Simulation summary

We ran PBEsol on Cu₃Sr₂O₅(1 0 0) surface [Cmmm] (3.9 Å film) and found that its density of states within about 0.2 eV of the Fermi energy is 0.599 states/eV per atom.

We ran PBEsol on Pd₂NpGe₂ [I4/mmm] and found that its density of states within about 0.2 eV of the Fermi energy is 1.862 states/eV per atom, its near-EF spin polarization is 59.92 % and its largest local spin magnetic moment μ_spin is 3.589 Bohr magnetons.

We ran optB88-vdW on SrHfIr2Al [I-4m2] and found that its density of states within about 0.2 eV of the Fermi energy is 0.493 states/eV per atom.

When AlB2-type Zn₂Sc is calculated with LDA (remark: doubtful: it includes the strain energy of another functional's geometry), the ΔHf is -0.38 eV atom⁻¹.

When Cu₂Ni₃Ru(112̄0) surface [P3m1] (7.6 Å film) is calculated with PBEsol, the surface energy is 2.45 J m-2.

When a (110) film of Sr2Cu (about 8 Å thick, with Pd for the outermost Cu) is calculated with PBEsol, the mean nearest-neighbor separation is 3.128 Å, the geometric thickness (center to center of the outermost atoms) is 5.515 Å and the nearest-neighbour distance from a substitution site to the rest of the slab is 2.987 Å.

When the (001) surface of Ag2Zn8Ga [C2/m] (12.7 Å film) is calculated with PET-OMAD-S (machine-learned potential), the surface energy is 1.10 J m-2.

When SnIrSe [P2₁/c] is calculated with r²SCAN, the lattice parameter a is 6.439 Å, the unit cell dimension b is 6.377 Å and the lattice parameter c is 6.472 Å.

We ran r²SCAN on BiSr₄Te₂Br(1 0 0) surface [I4/mmm] (6.6 Å film) and found that its ionisation energy is 3.92 eV.

When the (110) surface of NaReF6 [Fm-3m] (8.9 Å film) is calculated with PBEsol, the electron work function is 5.52 eV.

When Cd substituting for Sb in Sn2InSbTe5 [P21] (1 in 4) is calculated with r2SCAN+rVV10, the substitution energy E_sub is -0.09 eV.

When Nb7Rh6 [R-3m] is calculated with r²SCAN, the atomic volume is 16.1 Å3/atom.

We ran HSE06 on Ga₂Au₃Sr [P6/mmm] (remark: doubtful) and found that its density of states within about 0.4 eV of the Fermi energy is 0.362 states/eV per atom.

When a neutral Br vacancy in Cs2PoBr6 [Fm-3m] (36-atom cell) is calculated with PBEsol, the net spin magnetic moment per cell is 1 Bohr magnetons and the largest local spin magnetic moment μ_spin is 0.331 Bohr magnetons.

We ran PBEsol on a neutral Al-on-Co antisite defect in AlCoTi₂ [I4/mmm] (32-atom cell) and found that its density of states within about 0.4 eV of the Fermi energy is 1.030 states/eV per atom, its near-EF spin polarization is 2.28 %, its net spin magnetic moment per cell is 2.095 Bohr magnetons and its largest local spin magnetic moment μ_spin is 0.533 Bohr magnetons.

When an Al-for-Ge substitution in GeSb₄S₇ [P3̄m1] (1 in 4) is calculated with LDA (remark: doubtful: it includes the strain energy of another functional's geometry), the substitution energy E_sub is -0.98 eV.

We ran HSE03 on a Sb-for-Ta substitution (site 1 of 2) in IrTa [Pmma] (1 in 12) and found that its density of states within about 0.4 eV of the Fermi energy is 0.617 states/eV per atom.

We ran MVS on Al₂PAs(112̄0) surface [P6̄m2] (7.3 Å film) and found that its density of states within about 0.2 eV of the Fermi energy is 0.153 states/eV per atom.

We ran LDA on Nb₂Ta₂C₅ [Cm] (remark: doubtful: it includes the strain energy of another functional's geometry) and found that its enthalpy of mixing ΔH_mix from the I4/m end members Ta₄C₅ and Nb₄C₅ is 0.802 meV atom⁻¹.

We ran MEAM (force field) on NiFe₄Mn₂ [R3̄m] and found that its minimum optical phonon frequency ω_min at the Γ point (imaginary modes negative) is 45.85 1/cm.

We ran PET-OMat-S (machine-learned potential) on an Ag-for-Pt substitution in PtCo₂Ir [P4/nmm] (1 in 8) and found that its substitution energy E_sub is 1.11 eV.

When CdPb₃SeTe₃ [Amm2] is calculated with r²SCAN, the atomic volume is 32.3 Å3/atom.

When Co₄ZrGe₆(0 0 1) surface [I4̄2m] (12.8 Å film) is calculated with r2SCAN+rVV10, the electron work function is 5.13 eV.

When Ni₂CoVSi₅(1 0 0) surface [Imm2] (7.6 Å film) is calculated with HISS (remark: doubtful: it includes the strain energy of another functional's geometry), the surface energy is 1.87 J m-2.